{"formula": "BBr3 + SiHCl3 → BBr2SiCl3 + HBr silylation transition state in the gas phase", "case": "singlet PES", "xc": "ωB97X-D3(BJ)", "H-Br distance (forming bond) [Å]": 1.62, "H-Br Mayer bond order (forming bond)": 0.48}
{"formula": "extra Tl atom in porous OSG (SiCOH) with CH3:Si = 2:3", "case": "q = +1, mean over supercells", "xc": "PBEsol on r²SCAN geometries", "remark": "not checked against measurements; the glass is a bond-switching model; a saddle is unconfirmed", "barrier to migrate 10 Å from its lowest site [eV]": 0.42}
{"formula": "bare ZnO(10-10) in the wurtzite structure", "case": "ordered monolayer of the thiol C12H10S (R-SH → RS* + H*, R = biphenyl-4-yl, H* on a surface anion), 2.98 molecules/nm², 1 per cell", "xc": "rev-vdW-DF2", "remark": "this kind of calculation missed its lab check; such tilts were far too large", "tilt of the tails from the surface normal [degrees]": 50}
{"formula": "bare β-Ga2O3(010)", "case": "surface Ga atom (bonded to H and 3 O; 0.1 Å above the adsorbate-free surface's top heavy atom) beside reacted SiH4 (split into SiH3 (on O) and H (on Ga)), coverage 0.73 per nm²", "xc": "r²SCAN ΔSCF on r²SCAN+rVV10 geometries", "remark": "its lab check passed, but had no case like this; the surface is metastable, as it has a lower form; other products may be lower", "core-level Ga 2p3/2 binding-energy shift (relative to the substrate's own line) [eV]": 0.06, "initial-state part of the Ga 2p3/2 shift (relative to the substrate's own line) [eV]": 0.12, "final-state (screening) part of the Ga 2p3/2 shift (relative to the substrate's own line) [eV]": -0.06}
{"formula": "CdF2(111)", "case": "reaction CdCl* + F* + HCl(g) → CdCl2* + HF(g) at a top Cd atom (originally bonded to 7 F), 1.50 nm² cell", "xc": "ωB97M-V//r²SCAN+rVV10", "remark": "not checked against measurements", "reaction energy of the ligand's uptake [eV]": -0.72}
{"formula": "monoclinic HfO2", "sg": "P21/c", "case": "defect pair of a vacant oxygen site and a nitrogen-for-oxygen substitution, 4-fold Hf-coordinated O site (mean distance 2.20 Å) and 4-fold Hf-coordinated O site (mean distance 2.20 Å), total magnetic moment 0 μB for q = -1 and 1 μB for q = -2, metastable configuration for q = -2", "xc": "HISS", "remark": "the pair isn't bound at some charges; such values missed their lab check", "relaxation energy (charge -1, from the geometry of charge -2) [eV]": 0.85, "Huang Rhys factor (charge -1, from the geometry of charge -2)": 22, "effective phonon energy (charge -1, along the -1/-2 configuration coordinate) [meV]": 30, "effective phonon energy (charge -2, along the -1/-2 configuration coordinate) [meV]": 29}
{"formula": "clean InP(110) slab", "case": "O atom (bonded to Ru, and to In of the surface; one of 2 alike) of intact adsorbed RuO4, surface coverage 0.68 nm⁻²", "xc": "r²SCAN ΔSCF on r²SCAN+rVV10 geometries", "remark": "not checked against measurements; partly dissociated, with a bond stretched by over 18%; at best metastable, as a reacted form is lower", "initial-state part of the O 1s shift (relative to O bonded to Ru in gaseous RuO4) [eV]": -1.79}
{"formula": "SiH(NMe2)3 adsorbed on Si(100)-(2×1), with one F on each dimer atom", "case": "adsorbed without dissociation, 0.85/nm²", "xc": "ωB97M-V//r²SCAN+rVV10", "remark": "not checked against measurements", "adsorption energy (negative if bound) [eV]": -0.59}